First-principles data

Formula; Symmetry; Method; Remark; Result
CClN; R3m; DFT (LDA); -; lowest q = 0 optical phonon frequency ν_opt (minus sign if imaginary) 155.2 1/cm
Mo2CrNbN4; P-3m1; HSE12s; -; lowest q = 0 optical phonon frequency ν_opt (minus sign if imaginary) 133.2 1/cm
Co3Sn4; R-3m; SevenNet-l3i5 (machine-learned potential); -; lowest q = 0 optical phonon frequency ν_opt (minus sign if imaginary) -34.61 1/cm
CoAu7; I4/mmm; EAM (force field); not the ground state; lowest q = 0 optical phonon frequency ν_opt (minus sign if imaginary) 58.95 1/cm
InGe2; I4/mmm; DFT (PBEsol); -; lowest q = 0 optical phonon frequency ν_opt (minus sign if imaginary) 46.32 1/cm
Pd5In; C2/m; PET-OMat-S (machine-learned potential); -; lowest q = 0 optical phonon frequency ν_opt (minus sign if imaginary) 83.46 1/cm
TiTa2Cu; P4mm; PET-OMat-S (machine-learned potential); -; lowest q = 0 optical phonon frequency ν_opt (minus sign if imaginary) 112.6 1/cm
DyPdCu3Au; R3m; MACE-MPA-0 (machine-learned potential); -; lowest q = 0 optical phonon frequency ν_opt (minus sign if imaginary) 59.20 1/cm
Li2SiSe3; Cc; DFT (PBEsol); -; "lowest q = 0 optical phonon frequency ν_opt (minus sign if imaginary) 52.28 1/cm; ⟨ε∞⟩ 5.325; n_avg (long-wavelength limit, mean over directions) 2.308"
TiAgNiGa; F-43m; PET-OMat-S (machine-learned potential); -; lowest q = 0 optical phonon frequency ν_opt (minus sign if imaginary) 111.7 1/cm
Nb2Os; P-3m1; MACE-MPA-0 (machine-learned potential); -; lowest q = 0 optical phonon frequency ν_opt (minus sign if imaginary) 147.3 1/cm
InGa4Al2As7; R3m; SevenNet-0 (machine-learned potential); -; lowest q = 0 optical phonon frequency ν_opt (minus sign if imaginary) 26.62 1/cm
Lu2S2Te; P-3m1; PET-OMat-S (machine-learned potential); -; lowest q = 0 optical phonon frequency ν_opt (minus sign if imaginary) 65.59 1/cm
PtNiAl2; Fm-3m; EAM (force field); -; lowest q = 0 optical phonon frequency ν_opt (minus sign if imaginary) 128.0 1/cm
TaMo2Si2C5; P3m1; SevenNet-l3i5 (machine-learned potential); -; lowest q = 0 optical phonon frequency ν_opt (minus sign if imaginary) 32.72 1/cm
V2Ti2O7; C2/m; PET-OMat-S (machine-learned potential); -; lowest q = 0 optical phonon frequency ν_opt (minus sign if imaginary) -27.31 1/cm